| compound | symmetry | method | result |
|---|---|---|---|
| ScInO2 | R-3m | LDA | density of states within about 0.2 eV of the Fermi energy 0.267 states/eV per atom; mean Fermi speed 3.982 10⁵ m/s; Voigt–Reuss–Hill shear modulus 46.22 GPa; isotropic Young's modulus in the Voigt–Reuss–Hill (VRH) scheme 124.1 GPa; C11 178.7 GPa; C12 76.87 GPa |
| Mg5ZnO6 | P2/m | mTASK | calculated electronic band gap 5.84 eV |